wurtzite AlN, complex of Li substituting for Al and S substituting for N (LiAl–SN), charge +1, spin 1, about Cs symmetry, nucleus: S with 3 Al at 2.22 to 2.25 Å and 1 Li at 2.27 Å, part of the defect, 3.03 Å from the atom with the most spin by r²SCAN on HSE06 geometries → net spin on the atom (in its Voronoi cell) 0.129 electrons
amorphous Ga-Zn oxide (Ga:Zn = 2:1), O atom (bonded to 2 Ga and 1 Zn at 1.78 to 1.95 Å), defect-free, quenched sample 6 by LAK on r²SCAN geometries (remark: such values missed their lab check; a learned potential made the glass) → quadrupole coupling C_Q of ¹⁷O 4.62 MHz